According to PBEsol, Au5Ag6Sb3 [No. 156] has a cell volume per atom of 18.8 Å³/atom.
According to SevenNet-0 (machine-learned potential), Pb2HfTiO6 [No. 123] has a cell volume per atom of 13.5 Å³/atom.